DFT results

We ran HSE06 with spin-orbit coupling where it matters, at 300 K on GeOsS (Pmn2_1, No. 31) and found that its density of states effective mass for electrons m_de with the HSE06 hybrid functional is 0.82 m₀.
We ran HSE06 with spin-orbit coupling where it matters, at 300 K on Bi2O3 (Fd-3m) and found that its density of states effective mass for electrons m_de with the HSE06 hybrid functional is 0.93 m₀.
When Ge2SeCl2 (R3m, No. 160) is calculated with HSE06 with spin-orbit coupling where it matters, at 300 K, the density of states effective mass for electrons m_de with the HSE06 hybrid functional is 0.44 m₀.
We ran HSE06 with spin-orbit coupling where it matters, at 300 K on AlSi4C4N (Pmc2_1, No. 26) and found that its density of states effective mass for electrons m_de with the HSE06 hybrid functional is 0.77 m₀.
When SrGeO3 (Pm-3m) is calculated with HSE06 with spin-orbit coupling where it matters, at 300 K, the density of states effective mass for electrons m_de with the HSE06 hybrid functional is 0.20 m₀.
When Ge2As2Se5 (P-3m1) is calculated with HSE06 with spin-orbit coupling where it matters, at 300 K, the density of states effective mass for electrons m_de with the HSE06 hybrid functional is 1.15 m₀.
We ran HSE06 with spin-orbit coupling where it matters, at 300 K on ZnMoN2 (P6_3mc, No. 186) and found that its density of states effective mass for electrons m_de with the HSE06 hybrid functional is 1.58 m₀.
We ran HSE06 with spin-orbit coupling where it matters, at 300 K on BiScO3 (R-3) (carriers: electrons) and found that its density of states effective mass for electrons m_de with the HSE06 hybrid functional is 1.53 m₀.
We ran HSE06 with spin-orbit coupling where it matters, at 300 K on Si8BC8P (P3m1, No. 156) (carriers: electrons) and found that its density of states effective mass for electrons m_de with the HSE06 hybrid functional is 0.79 m₀.
When AlGeSe (R-3m, No. 166) is calculated with HSE06 with spin-orbit coupling where it matters, at 300 K, the density of states effective mass for electrons m_de with the HSE06 hybrid functional is 1.75 m₀.
When BeGaAsTe (R3m, No. 160) is calculated with HSE06 with spin-orbit coupling where it matters, at 300 K, the density of states effective mass for electrons m_de with the HSE06 hybrid functional is 0.12 m₀.
We ran HSE06 on magnesium gallium oxide (P2_13, No. 198) and found that its density of states effective mass for electrons m_de with the HSE06 hybrid functional is 0.30 m₀, its electron Fermi-surface complexity factor calculated with the HSE06 hybrid functional is 1, its HSE06 electron effective mass along the lightest direction is 0.30 m₀, its m_e* (HSE06, heaviest direction) is 0.30 m₀, its HSE06 minimum direct CB1–CB2 splitting near the CBM is 2.85 eV and its assured n-type complexity factor calculated with the HSE06 hybrid functional is 1.
When HgGa2Ge2Si4Se2 (P-3m1) is calculated with HSE06 with spin-orbit coupling where it matters, at 300 K, the density of states effective mass for electrons m_de with the HSE06 hybrid functional is 0.60 m₀.
We ran HSE06 with spin-orbit coupling where it matters, at 300 K on TlSbSe2 (C2/c, No. 15) (carriers: both) and found that its density of states effective mass for electrons m_de with the HSE06 hybrid functional is 1.02 m₀ and its HSE06 hole DOS mass is 1.47 m₀.
We ran HSE06 with spin-orbit coupling where it matters, at 300 K on NaLi2In3Se3S3 (Cm, No. 8) and found that its density of states effective mass for electrons m_de with the HSE06 hybrid functional is 0.86 m₀.